When the reaction Cr(CO)6 → Cr(CO)5* + CO (neutral ligand's displacement) on beta-Si3N4 (0001) surface, 6.0 NH2/nm² + 6.0 NH/nm² (1.50 nm² surface cell) is calculated with rev-vdW-DF2//r2SCAN+rVV10 (remark: not checked against measurements), the adsorption energy before reaction (negative if bound) is -0.33 eV, the reaction energy (from the separated reactants to the separated products) is 0.40 eV, the reaction energy (from the separated reactants to the adsorbed products, before desorption) is 0.36 eV and the desorption energy of the gaseous product is 0.04 eV.